Simulation summary

crystal  symmetry  theory  average DOS within approximately ±0.4 eV of the Fermi level [states/eV per atom]
ruthenium iridium nickel silicide (RuIr₂NiSi₈)  Pmmm, No. 47  DFT (PBE)  0.347